First-principles data

underdense amorphous InGaZnO4 of density 5.53 g/cm³, Ga atom (neighbours O at 1.83, 1.84 and 1.88 Å; H at 1.65 Å; nearest metal In at 3.02 Å; 1.65 Å from the defect) at an O vacancy holding one H (charge +1; as H on metal; the missing O was bonded to 2 In, 1 Ga and 1 Zn; nearest metals Ga at 1.8 Å, In at 2.2 Å, In at 2.6 Å, Zn at 3.6 Å and Zn at 3.7 Å) / HSE06 on r2SCAN geometries (remark: such values missed their lab check; a learned potential made the glass; includes a lasting rearrangement of the glass) / quadrupole coupling C_Q of ⁷¹Ga 13.4 MHz / field-gradient asymmetry η 0.76